Calculated properties

crystal  space group  case  method  remark  result  experiment
orthorhombic platinum silicide  -  (001) biaxial strain, ε = -3.6%  TPSS  -  density of states within about 0.2 eV of the Fermi energy 0.271 states/eV per atom  -
SnZn3S4  P4/mmm  -  LAK  -  density of states within about 0.2 eV of the Fermi energy 0.125 states/eV per atom  -
LaCu2  P6/mmm  at 1.5 GPa  DFT (PBE)  -  density of states within about 0.2 eV of the Fermi energy 0.603 states/eV per atom; mean carrier speed at the Fermi energy 5.409 10⁵ m/s  -
TiMoH  Amm2, orthorhombic  (001) biaxial strain, ε = -0.8%  r2SCAN meta-GGA  -  density of states within about 0.2 eV of the Fermi energy 0.632 states/eV per atom; mean carrier speed at the Fermi energy 4.297 10⁵ m/s  -
VW3  Cmmm  +0.5% biaxial strain in the (001) plane  r2SCAN meta-GGA  -  density of states within about 0.2 eV of the Fermi energy 0.457 states/eV per atom  -
FeNi  Pm$\bar{3}$m, cubic  -  AM05  -  density of states within about 0.2 eV of the Fermi energy 1.627 states/eV per atom; mean carrier speed at the Fermi energy 2.530 10⁵ m/s; spin polarisation near the Fermi level -79.10 %; largest local magnetic moment (spin contribution) 2.723 μB  Fe0.5Ni0.5 (alloy, Fm-3m): ordered moment 2.6 μB (for Fe, neutron diffraction and magnetometry)
SrHfCu$_{2}$Sb$_{4}$  P4mm, tetragonal  -  PW91  -  density of states within about 0.2 eV of the Fermi energy 0.379 states/eV per atom  -
VGa$_{3}$  Pm$\bar{3}$n, cubic  -  DFT (PBE)  not the ground state  density of states within about 0.2 eV of the Fermi energy 1.054 states/eV per atom; spin polarisation near the Fermi level 31.77 %; largest local magnetic moment (spin contribution) 1.745 μB  -
PtNi3Cu2Al4  P3m1  +1% biaxial strain in the (10-10) plane  DFT (PBE)  -  density of states within about 0.2 eV of the Fermi energy 0.521 states/eV per atom  -
HfZrMoN$_{3}$  Imm2, orthorhombic  -  DFT (PBEsol)  -  density of states within about 0.2 eV of the Fermi energy 0.387 states/eV per atom  -
Cu$_{2}$IrAg  C2/m, monoclinic  -  DFT (PBE)  -  density of states within about 0.2 eV of the Fermi energy 0.656 states/eV per atom; mean carrier speed at the Fermi energy 4.021 10⁵ m/s  -
ScGaN$_{2}$  P4/mmm, tetragonal  at the lattice parameters of ScInN$_{2}$  WC  doubtful  density of states within about 0.2 eV of the Fermi energy 0.061 states/eV per atom  -
WC-type tungsten mononitride  -  (0001) biaxial strain, ε = +1.2%  PBE+SOC  -  density of states within about 0.2 eV of the Fermi energy 0.559 states/eV per atom; mean carrier speed at the Fermi energy 6.219 10⁵ m/s  -
Pd2GeSi  Pmn21  -0.75% uniaxial strain along [001]  r2SCAN meta-GGA  -  density of states within about 0.2 eV of the Fermi energy 0.228 states/eV per atom  -
Mo6NiRh  Pm-3  +2% biaxial strain in the (110) plane, other dimensions held  DFT-LDA  -  density of states within about 0.2 eV of the Fermi energy 1.326 states/eV per atom  -
SnReS$_{4}$  P$\bar{6}$m2, hexagonal  +3% uniaxial strain parallel to [1$\bar{1}$00]  PBE+D3(BJ)  -  density of states within about 0.2 eV of the Fermi energy 0.339 states/eV per atom; total energy per atom referenced to zero strain 4.708 meV/atom; applied uniaxial stress (σ > 0 for tension) 3.145 GPa  -
TaW$_{3}$Mo$_{2}$  Amm2, orthorhombic  [100]–[001] shear strain: +6.75%  DFT-LDA  -  density of states within about 0.2 eV of the Fermi energy 0.464 states/eV per atom  -
AlIn3Sb2Bi2  Fmm2  +2% uniaxial strain along [010]  DFT (PBEsol)  -  density of states within about 0.2 eV of the Fermi energy 0.322 states/eV per atom  -
Ti2SiGe  Pmmm  +3% biaxial strain in the (001) plane  rSCAN  -  density of states within about 0.2 eV of the Fermi energy 0.514 states/eV per atom; mean carrier speed at the Fermi energy 4.706 10⁵ m/s  -
RuNbO$_{4}$  Cmmm, orthorhombic  (001) biaxial strain, ε = -2.4%  DFT (PBE)  -  density of states within about 0.2 eV of the Fermi energy 0.663 states/eV per atom; spin polarisation near the Fermi level -21.03 %; largest local magnetic moment (spin contribution) 0.278 μB; total energy per atom referenced to zero strain 6.675 meV/atom; mean biaxial stress (tension positive) -3.437 GPa  -
InGaAsSb  R3m, rhombohedral  at the lattice parameters of InGaPSb  PBE+D3  -  density of states within about 0.2 eV of the Fermi energy 0.107 states/eV per atom  -
ZrWSi2  Pmmm  at 3 GPa  r²SCAN+rVV10  -  density of states within about 0.2 eV of the Fermi energy 0.514 states/eV per atom; mean carrier speed at the Fermi energy 5.756 10⁵ m/s  -
α-titanium  P6$_{3}$/mmc, hexagonal  +1.5% uniaxial strain parallel to [1$\bar{1}$00]  r2SCAN meta-GGA  -  density of states within about 0.2 eV of the Fermi energy 0.922 states/eV per atom; total energy per atom referenced to zero strain 1.677 meV/atom; applied uniaxial stress (σ > 0 for tension) 2.056 GPa  -
Sn$_{2}$Pb$_{3}$Si$_{3}$  P3m1, trigonal  pressurized to 2 GPa  optB86b-vdW  -  density of states within about 0.2 eV of the Fermi energy 0.309 states/eV per atom  -
Sn$_{2}$S$_{2}$SeTe  P3m1, trigonal  -  DFT (PBE)  -  density of states within about 0.2 eV of the Fermi energy 0.264 states/eV per atom  -
HgRuAs$_{2}$  R3m, rhombohedral  -  DFT (PBEsol)  -  density of states within about 0.2 eV of the Fermi energy 0.814 states/eV per atom; mean carrier speed at the Fermi energy 3.702 10⁵ m/s  -
Ti$_{6}$GaSb  P$\bar{6}$m2, hexagonal  pressurized to 10 GPa  DFT-LDA  -  density of states within about 0.2 eV of the Fermi energy 0.962 states/eV per atom  -
HfTi$_{3}$Si$_{4}$  Pmmm, orthorhombic  pressurized to 5 GPa  rVV10  -  density of states within about 0.2 eV of the Fermi energy 0.497 states/eV per atom  -
Cr3Si  Pm-3n  -  DFT (PBEsol)  -  density of states within about 0.2 eV of the Fermi energy 0.655 states/eV per atom  -
Ta3Ge  Pm-3m  -  DFT-LDA  -  density of states within about 0.2 eV of the Fermi energy 0.860 states/eV per atom  -
Ga$_{4}$AsSb$_{3}$  R3m, rhombohedral  -  DFT (PBEsol)  doubtful  density of states within about 0.2 eV of the Fermi energy 0.032 states/eV per atom  -
η-AuSn$_{4}$  Ccce, orthorhombic  -  r2SCAN meta-GGA  -  density of states within about 0.2 eV of the Fermi energy 0.401 states/eV per atom  -